[PBE] magnesium zinc oxide Mg3ZnO4 [Imm2]: low-frequency dielectric constant = 9.9
[PBEsol] zinc-blende LiI: low-frequency dielectric constant = 5.0 [lab value: LiI (Fm-3m): static permittivity 16.904 (300 K)]